DFT results

According to r²SCAN, the Cl_Si substitutional defect at the coincidence-site-lattice interface of Si-terminated CoSi2(111) and Ti(0001) (one impurity atom per 0.86 nm², near-coincidence match of 7:12 surface cells, in-plane rotation 10.9°, misfit accommodated by straining the titanium -2.2% and -2.2%) (remark: not checked against measurements; an idealized interface, with no sites tried inside the Ti; the partner has distorted; the fracture surfaces are metastable; the host has moments that may be an artifact; the interface was relaxed in a higher electronic state; the conductor would break within itself first) has a free-surface segregation energy from a substitutional site in bulk CoSi2 (negative if bound) (solute on the Ti fracture surface) of -5.02 eV.